Zn$_{4}$S$_{3}$Te in R3m, (11$\bar{2}$0) facet, 5.9 Å film
functional: PBEsol
specific surface energy: 0.40 J/m2

WTiN in I4$_{1}$md, (110) facet, 6.0 Å film
functional: PBEsol
specific surface energy: 3.14 J/m2